Relaxed structures from a DFT study of Os on Al's site at the 1/2⟨110⟩ 60° dislocation in Al (Fm-3m)

They can include metastable forms and reference structures, such as a clean host or a free molecule. Learned potentials proposed many of the starting structures, and made any amorphous part.

The defect in the dipole's cell (Al629Os), relaxed in PBEsol with the first 423 atoms held:
630
Lattice="43.3893 0 -0.7098 1.2841 27.7781 0.7352 0 0 8.5178" pbc="T T T"
Al 25.912 0.876 -0.267
Al 20.826 1.059 -0.305
Al 42.283 10.453 -0.291
Al 39.009 12.646 -0.262
Al 30.989 0.85 -0.162
Al 27.617 3.15 -0.191
Al 22.583 3.271 -0.233
Al 24.313 5.518 -0.17
Al 40.767 8.048 -0.192
Al 37.442 10.248 -0.186
Al 36.067 0.99 -0.058
Al 32.639 3.179 -0.118
Al 37.671 3.33 -0.068
Al 29.294 5.449 -0.14
Al 34.268 5.519 -0.109
Al 39.254 5.678 -0.104
Al 35.867 7.873 -0.133
Al 41.154 1.187 -0.003
Al 42.734 3.523 -0.03
Al 2.209 8.272 0.344
Al 3.698 10.674 0.251
Al 0.896 5.864 0.652
Al 35.736 26.431 0.666
Al 2.873 1.386 0.794
Al 4.491 3.717 0.83
Al 39.265 24.295 0.781
Al 44.328 24.488 0.819
Al 40.845 26.63 0.753
Al 41.233 19.77 0.943
Al 42.745 22.14 0.854
Al 8.019 1.49 0.991
Al 42.991 15.171 1.014
Al 39.718 17.365 1.043
Al 23.372 0.953 1.127
Al 18.273 1.177 1.109
Al 13.153 1.408 1.09
Al 9.747 3.768 1.118
Al 6.125 5.994 1.135
Al 41.42 12.756 1.096
Al 28.449 0.841 1.194
Al 25.104 3.194 1.203
Al 20.053 3.373 1.179
Al 14.944 3.61 1.175
Al 21.814 5.596 1.242
Al 43.195 8.152 1.166
Al 39.868 10.345 1.187
Al 33.527 0.907 1.316
Al 30.129 3.143 1.265
Al 35.153 3.246 1.332
Al 26.805 5.466 1.262
Al 31.78 5.468 1.298
Al 36.758 5.592 1.316
Al 16.768 5.804 1.251
Al 41.759 5.77 1.322
Al 11.492 6.012 1.274
Al 18.676 8.045 1.302
Al 38.322 7.954 1.264
Al 13.914 8.303 1.338
Al 38.609 1.086 1.392
Al 40.196 3.424 1.367
Al 9.278 8.399 1.398
Al 15.6 10.571 1.396
Al 10.841 10.766 1.463
Al 12.485 13.056 1.479
Al 14.131 15.335 1.505
Al 9.285 15.421 1.545
Al 15.8 17.611 1.541
Al 2.543 26.828 1.519
Al 4.59 8.361 1.597
Al 6.091 10.733 1.584
Al 7.673 13.087 1.55
Al 4.438 15.35 1.617
Al 1.169 17.57 1.647
Al 6.042 17.709 1.586
Al 10.927 17.733 1.557
Al 2.744 19.945 1.594
Al 12.593 20.028 1.586
Al 7.667 20.05 1.58
Al 4.342 22.299 1.57
Al 14.298 22.302 1.631
Al 9.317 22.37 1.6
Al 5.97 24.639 1.578
Al 7.621 26.969 1.622
Al 2.851 12.971 1.67
Al 16.026 24.549 1.694
Al 10.992 24.67 1.651
Al 12.698 26.944 1.728
Al 1.298 10.569 1.763
Al 17.784 26.762 1.766
Al 1.9 3.621 2.147
Al 38.295 26.529 2.14
Al 0.314 1.288 2.159
Al 3.465 5.945 2.217
Al 36.709 24.197 2.152
Al 41.802 24.394 2.223
Al 43.389 26.731 2.198
Al 5.437 1.463 2.298
Al 43.678 19.864 2.326
Al 40.24 22.048 2.268
Al 7.12 3.751 2.441
Al 43.83 12.869 2.449
Al 42.132 17.473 2.403
Al 20.826 1.059 2.534
Al 15.714 1.298 2.523
Al 10.59 1.477 2.476
Al 42.283 10.453 2.548
Al 40.58 15.061 2.495
Al 25.912 0.876 2.572
Al 27.617 3.15 2.649
Al 22.583 3.271 2.606
Al 17.508 3.488 2.596
Al 12.357 3.721 2.583
Al 40.767 8.048 2.648
Al 39.009 12.646 2.577
Al 30.989 0.85 2.677
Al 32.639 3.179 2.722
Al 29.294 5.449 2.7
Al 24.312 5.518 2.669
Al 34.268 5.519 2.73
Al 19.304 5.694 2.663
Al 39.254 5.678 2.736
Al 14.176 5.92 2.684
Al 8.78 6.023 2.666
Al 35.867 7.873 2.706
Al 16.274 8.166 2.736
Al 37.442 10.248 2.653
Al 36.067 0.99 2.781
Al 41.154 1.187 2.837
Al 37.671 3.33 2.771
Al 42.734 3.523 2.809
Al 11.592 8.408 2.785
Al 17.988 10.436 2.791
Al 13.221 10.698 2.846
Al 6.946 8.365 2.88
Al 8.466 10.761 2.934
Al 14.886 12.964 2.875
Al 10.078 13.096 2.929
Al 16.541 15.235 2.907
Al 11.711 15.399 2.942
Al 5.264 13.044 3.023
Al 6.861 15.402 2.995
Al 3.602 17.651 3.031
Al 8.484 17.739 2.988
Al 13.367 17.689 2.969
Al 5.204 20.01 3.003
Al 15.051 19.967 3.008
Al 10.131 20.057 3.002
Al 1.852 22.226 2.984
Al 6.83 22.35 3.002
Al 11.806 22.353 3.037
Al 3.457 24.572 2.968
Al 8.481 24.676 3.034
Al 5.082 26.911 2.983
Al 3.698 10.674 3.091
Al 2.017 15.271 3.087
Al 16.796 22.224 3.058
Al 18.557 24.448 3.121
Al 13.506 24.626 3.097
Al 10.161 26.978 3.105
Al 2.209 8.272 3.184
Al 20.337 26.644 3.191
Al 15.237 26.868 3.173
Al 0.896 5.864 3.491
Al 35.736 26.431 3.505
Al 2.873 1.386 3.633
Al 39.265 24.295 3.62
Al 40.845 26.63 3.592
Al 4.491 3.717 3.669
Al 42.745 22.14 3.694
Al 44.328 24.488 3.658
Al 8.019 1.49 3.83
Al 41.233 19.77 3.782
Al 18.273 1.177 3.948
Al 13.153 1.408 3.929
Al 41.42 12.756 3.935
Al 42.991 15.171 3.853
Al 39.718 17.365 3.882
Al 28.449 0.841 4.033
Al 23.372 0.953 3.966
Al 25.104 3.194 4.042
Al 20.053 3.373 4.018
Al 14.944 3.61 4.014
Al 9.747 3.768 3.958
Al 6.125 5.994 3.974
Al 43.195 8.152 4.005
Al 39.868 10.345 4.027
Al 30.129 3.143 4.105
Al 26.805 5.466 4.102
Al 31.78 5.468 4.137
Al 21.814 5.596 4.082
Al 16.768 5.804 4.09
Al 11.492 6.012 4.114
Al 18.676 8.045 4.142
Al 38.322 7.954 4.104
Al 33.527 0.907 4.155
Al 38.609 1.086 4.231
Al 35.153 3.246 4.171
Al 40.196 3.424 4.206
Al 36.758 5.592 4.155
Al 41.759 5.77 4.161
Al 13.914 8.303 4.177
Al 9.278 8.399 4.238
Al 15.6 10.571 4.235
Al 10.841 10.766 4.302
Al 12.485 13.056 4.318
Al 14.131 15.335 4.344
Al 4.59 8.361 4.436
Al 6.091 10.733 4.423
Al 7.673 13.087 4.389
Al 9.285 15.421 4.384
Al 15.8 17.611 4.38
Al 6.042 17.709 4.425
Al 10.927 17.733 4.397
Al 2.744 19.945 4.433
Al 12.593 20.028 4.425
Al 7.667 20.05 4.419
Al 4.342 22.299 4.409
Al 9.317 22.37 4.44
Al 5.97 24.639 4.417
Al 2.543 26.828 4.358
Al 2.851 12.971 4.509
Al 4.438 15.35 4.456
Al 1.169 17.57 4.487
Al 14.298 22.302 4.47
Al 16.026 24.549 4.533
Al 10.992 24.67 4.49
Al 7.621 26.969 4.461
Al 1.298 10.569 4.602
Al 17.784 26.762 4.605
Al 12.698 26.944 4.567
Al 0.314 1.288 4.998
Al 1.9 3.621 4.986
Al 36.709 24.197 4.991
Al 38.295 26.529 4.98
Al 43.389 26.731 5.037
Al 5.437 1.463 5.137
Al 3.465 5.945 5.056
Al 40.24 22.048 5.107
Al 41.802 24.394 5.062
Al 42.132 17.473 5.243
Al 43.678 19.864 5.165
Al 10.59 1.477 5.316
Al 7.12 3.751 5.281
Al 43.83 12.869 5.289
Al 40.58 15.061 5.334
Al 25.912 0.876 5.411
Al 20.826 1.059 5.374
Al 15.714 1.298 5.362
Al 22.583 3.271 5.445
Al 17.508 3.488 5.436
Al 12.357 3.721 5.422
Al 42.283 10.453 5.387
Al 39.009 12.646 5.417
Al 30.989 0.85 5.516
Al 27.617 3.15 5.488
Al 29.294 5.449 5.539
Al 24.312 5.518 5.508
Al 19.304 5.694 5.502
Al 14.176 5.92 5.523
Al 8.78 6.023 5.506
Al 35.867 7.873 5.545
Al 40.767 8.048 5.487
Al 37.442 10.248 5.493
Al 36.067 0.99 5.62
Al 32.639 3.179 5.561
Al 37.671 3.33 5.61
Al 42.734 3.523 5.648
Al 34.268 5.519 5.57
Al 39.254 5.678 5.575
Al 16.274 8.166 5.576
Al 11.592 8.408 5.624
Al 17.988 10.436 5.63
Al 41.154 1.187 5.676
Al 6.946 8.365 5.72
Al 13.221 10.698 5.685
Al 14.886 12.964 5.714
Al 16.541 15.235 5.746
Al 8.466 10.761 5.773
Al 10.078 13.096 5.768
Al 6.861 15.402 5.835
Al 11.711 15.399 5.781
Al 8.484 17.739 5.827
Al 13.367 17.689 5.809
Al 5.204 20.01 5.842
Al 15.051 19.967 5.847
Al 10.131 20.057 5.841
Al 1.852 22.226 5.823
Al 6.83 22.35 5.841
Al 3.457 24.572 5.807
Al 5.082 26.911 5.823
Al 3.698 10.674 5.93
Al 5.264 13.044 5.863
Al 2.017 15.271 5.926
Al 3.602 17.651 5.871
Al 16.796 22.224 5.897
Al 11.806 22.353 5.877
Al 13.506 24.626 5.936
Al 8.481 24.676 5.873
Al 10.161 26.978 5.945
Al 2.209 8.272 6.023
Al 18.557 24.448 5.96
Al 20.337 26.644 6.031
Al 15.237 26.868 6.012
Al 0.896 5.864 6.33
Al 35.736 26.431 6.344
Al 40.845 26.63 6.432
Al 2.873 1.386 6.472
Al 4.491 3.717 6.508
Al 42.745 22.14 6.533
Al 39.265 24.295 6.459
Al 44.328 24.488 6.497
Al 41.233 19.77 6.622
Al 8.019 1.49 6.669
Al 42.991 15.171 6.692
Al 39.718 17.365 6.722
Al 23.372 0.953 6.806
Al 18.273 1.177 6.787
Al 13.153 1.408 6.769
Al 9.747 3.768 6.797
Al 6.125 5.994 6.814
Al 43.195 8.152 6.845
Al 41.42 12.756 6.775
Al 28.449 0.841 6.873
Al 30.129 3.143 6.944
Al 25.104 3.194 6.882
Al 20.053 3.373 6.858
Al 14.944 3.61 6.853
Al 26.805 5.466 6.941
Al 21.814 5.596 6.921
Al 16.768 5.804 6.929
Al 38.322 7.954 6.943
Al 39.868 10.345 6.866
Al 33.527 0.907 6.995
Al 35.153 3.246 7.01
Al 40.196 3.424 7.046
Al 31.78 5.468 6.976
Al 36.758 5.592 6.995
Al 41.759 5.77 7
Al 11.493 6.012 6.953
Al 18.676 8.045 6.981
Al 13.914 8.303 7.016
Al 38.609 1.086 7.071
Al 9.278 8.399 7.077
Al 15.6 10.571 7.074
Al 10.841 10.766 7.142
Al 7.673 13.087 7.228
Al 12.485 13.056 7.157
Al 14.131 15.335 7.183
Al 9.285 15.421 7.223
Al 15.8 17.611 7.219
Al 10.927 17.733 7.236
Al 4.342 22.299 7.248
Al 2.543 26.828 7.197
Al 4.59 8.361 7.275
Al 6.091 10.733 7.262
Al 2.851 12.971 7.348
Al 4.438 15.35 7.295
Al 1.169 17.57 7.326
Al 6.042 17.709 7.265
Al 2.744 19.945 7.273
Al 12.593 20.028 7.264
Al 7.667 20.05 7.258
Al 14.298 22.302 7.31
Al 9.317 22.37 7.279
Al 5.97 24.639 7.256
Al 10.992 24.67 7.33
Al 7.621 26.969 7.301
Al 1.298 10.569 7.442
Al 16.026 24.549 7.372
Al 17.784 26.762 7.445
Al 12.698 26.944 7.406
Al 0.314 1.288 7.838
Al 1.9 3.621 7.826
Al 36.709 24.197 7.831
Al 38.295 26.529 7.819
Al 3.465 5.945 7.895
Al 40.24 22.048 7.947
Al 41.802 24.394 7.901
Al 43.389 26.731 7.876
Al 5.437 1.463 7.977
Al 43.678 19.864 8.005
Al 7.12 3.751 8.12
Al 43.83 12.869 8.128
Al 42.132 17.473 8.082
Al 15.714 1.298 8.202
Al 10.59 1.477 8.155
Al 40.58 15.061 8.174
Al 17.508 3.488 8.275
Al 12.357 3.721 8.262
Al 19.304 5.694 8.341
Al 8.78 6.023 8.345
Al 14.176 5.92 8.362
Al 16.274 8.166 8.415
Al 11.592 8.408 8.464
Al 17.988 10.436 8.47
Al 13.221 10.698 8.524
Al 6.946 8.365 8.559
Al 8.466 10.761 8.613
Al 14.886 12.964 8.553
Al 10.078 13.096 8.607
Al 16.541 15.235 8.586
Al 11.711 15.399 8.621
Al 13.367 17.689 8.648
Al 3.457 24.572 8.647
Al 5.264 13.044 8.702
Al 6.861 15.402 8.674
Al 3.602 17.651 8.71
Al 8.484 17.739 8.667
Al 5.204 20.01 8.681
Al 15.051 19.967 8.687
Al 10.131 20.057 8.68
Al 1.852 22.226 8.663
Al 16.796 22.224 8.737
Al 6.83 22.35 8.681
Al 11.806 22.353 8.716
Al 8.481 24.676 8.713
Al 5.082 26.911 8.662
Al 2.017 15.271 8.766
Al 18.557 24.448 8.8
Al 13.506 24.626 8.776
Al 10.161 26.978 8.784
Al 20.337 26.644 8.87
Al 15.237 26.868 8.852
Al 34.184 12.46 -0.157
Al 26.022 7.795 -0.127
Al 30.944 7.767 -0.12
Al 21.112 7.945 -0.125
Al 27.687 10.113 -0.098
Al 32.567 10.11 -0.125
Al 22.82 10.223 -0.079
Al 29.327 12.433 -0.085
Al 30.986 14.691 -0.096
Al 24.492 12.5 -0.045
Al 26.173 14.833 -0.024
Al 29.316 19.33 0.051
Al 27.097 21.737 0.185
Al 28.84 24.03 0.346
Al 23.666 24.216 0.282
Al 32.461 21.807 0.362
Al 25.46 26.41 0.374
Al 30.582 26.32 0.481
Al 34.114 24.094 0.643
Al 37.713 21.954 0.811
Al 38.171 14.951 1.14
Al 36.387 19.551 1.108
Al 36.596 12.548 1.213
Al 34.901 17.146 1.207
Al 28.478 7.764 1.295
Al 33.406 7.808 1.298
Al 23.564 7.861 1.291
Al 25.255 10.141 1.329
Al 30.123 10.084 1.308
Al 35.008 10.165 1.269
Al 31.76 12.408 1.305
Al 28.529 14.777 1.33
Al 33.361 14.761 1.279
Al 30.102 17.031 1.324
Al 20.395 10.323 1.353
Al 26.911 12.467 1.351
Al 22.076 12.601 1.391
Al 17.28 12.839 1.433
Al 23.762 14.878 1.418
Al 25.454 17.119 1.393
Al 31.629 19.418 1.411
Al 18.944 15.114 1.465
Al 20.64 17.388 1.505
Al 27.044 19.322 1.456
Al 22.347 19.667 1.566
Al 17.506 19.879 1.587
Al 29.81 21.787 1.634
Al 24.408 21.914 1.626
Al 19.303 22.125 1.639
Al 26.258 24.086 1.716
Al 21.101 24.336 1.704
Al 28.019 26.343 1.825
Al 22.898 26.524 1.778
Al 31.479 24.057 1.883
Al 33.167 26.353 2.008
Al 35.143 21.87 2.098
Al 38.8 19.666 2.42
Al 37.308 17.251 2.535
Al 35.759 14.851 2.633
Al 26.018 7.793 2.715
Al 30.941 7.773 2.72
Al 21.111 7.943 2.713
Al 27.686 10.09 2.737
Al 32.565 10.109 2.717
Al 29.328 12.405 2.749
Al 34.176 12.464 2.682
Al 30.914 14.743 2.738
Al 27.781 17.034 2.749
Al 32.5 17.073 2.71
Al 34.004 19.45 2.69
Al 22.815 10.215 2.757
Al 24.481 12.484 2.791
Al 19.674 12.712 2.832
Al 26.121 14.746 2.833
Al 21.34 14.99 2.861
Al 23.037 17.262 2.897
Al 18.228 17.507 2.946
Al 29.329 19.441 2.908
Al 24.745 19.5 2.941
Al 19.946 19.774 3
Al 27.078 21.769 3.029
Al 21.837 22.02 3.048
Al 23.669 24.211 3.128
Al 32.492 21.823 3.201
Al 28.844 24.044 3.185
Al 25.462 26.407 3.213
Al 30.586 26.322 3.318
Al 34.12 24.101 3.482
Al 37.709 21.953 3.651
Al 36.39 19.548 3.949
Al 38.171 14.951 3.981
Al 34.9 17.142 4.046
Al 28.479 7.769 4.138
Al 33.406 7.809 4.137
Al 23.561 7.855 4.131
Al 30.124 10.089 4.15
Al 35.008 10.167 4.108
Al 31.749 12.425 4.143
Al 36.594 12.547 4.051
Al 33.336 14.768 4.113
Al 25.249 10.135 4.17
Al 20.393 10.317 4.193
Al 26.908 12.414 4.196
Al 22.073 12.593 4.233
Al 28.517 14.752 4.212
Al 30.096 17.073 4.208
Al 31.668 19.44 4.245
Al 17.283 12.841 4.272
Al 23.722 14.859 4.259
Al 18.948 15.118 4.307
Al 25.435 17.102 4.276
Al 20.644 17.39 4.345
Al 27.041 19.346 4.343
Al 22.367 19.665 4.403
Al 17.506 19.88 4.425
Al 29.824 21.806 4.475
Al 24.42 21.886 4.46
Al 19.304 22.126 4.478
Al 21.102 24.335 4.543
Al 26.255 24.078 4.561
Al 22.896 26.526 4.617
Al 31.494 24.062 4.724
Al 28.018 26.334 4.665
Al 33.171 26.356 4.848
Al 35.142 21.873 4.939
Al 38.8 19.665 5.261
Al 37.308 17.251 5.375
Al 34.174 12.466 5.521
Al 35.758 14.85 5.465
Al 32.504 17.073 5.548
Al 34.013 19.453 5.536
Al 26.018 7.791 5.553
Al 30.94 7.771 5.559
Al 21.111 7.943 5.553
Al 27.686 10.087 5.585
Al 32.566 10.109 5.551
Al 22.815 10.215 5.601
Al 29.329 12.403 5.595
Al 24.481 12.483 5.635
Al 26.12 14.743 5.635
Al 30.909 14.752 5.603
Al 19.674 12.713 5.672
Al 21.342 14.991 5.71
Al 27.765 17.045 5.742
Al 23.036 17.262 5.742
Al 29.337 19.44 5.705
Al 18.228 17.507 5.786
Al 24.738 19.508 5.821
Al 19.947 19.772 5.833
Al 27.088 21.764 5.878
Al 21.832 22.023 5.888
Al 32.478 21.807 6.045
Al 28.855 24.037 6.028
Al 23.669 24.214 5.958
Al 25.462 26.406 6.055
Al 30.588 26.322 6.158
Al 34.114 24.098 6.323
Al 37.712 21.955 6.492
Al 38.17 14.952 6.818
Al 36.395 19.549 6.792
Al 35.007 10.165 6.947
Al 36.596 12.548 6.891
Al 33.358 14.764 6.948
Al 34.905 17.146 6.886
Al 28.478 7.763 6.978
Al 33.407 7.808 6.975
Al 23.566 7.86 6.971
Al 25.256 10.139 7.011
Al 30.122 10.081 6.992
Al 20.397 10.323 7.033
Al 31.759 12.408 6.979
Al 26.911 12.464 7.041
Al 22.078 12.601 7.074
Al 17.28 12.839 7.111
Al 28.528 14.78 7.09
Al 23.762 14.876 7.103
Al 18.946 15.115 7.149
Al 30.094 17.048 7.085
Al 31.636 19.417 7.088
Al 25.442 17.123 7.16
Al 20.641 17.387 7.187
Al 27.04 19.321 7.224
Al 22.344 19.67 7.239
Al 17.505 19.88 7.264
Al 29.792 21.761 7.331
Al 24.403 21.922 7.293
Al 19.303 22.125 7.317
Al 26.265 24.079 7.401
Al 21.1 24.338 7.382
Al 28.02 26.34 7.506
Al 22.897 26.524 7.457
Al 31.471 24.05 7.557
Al 33.163 26.348 7.688
Al 35.129 21.864 7.779
Al 38.804 19.667 8.101
Al 37.311 17.252 8.214
Al 35.76 14.849 8.308
Al 32.496 17.057 8.389
Al 33.988 19.442 8.372
Al 19.675 12.718 8.51
Al 21.361 14.997 8.546
Os 27.786 17.019 8.49
Al 23.051 17.276 8.579
Al 18.224 17.508 8.626
Al 24.69 19.576 8.643
Al 19.944 19.775 8.676
Al 21.825 22.027 8.727
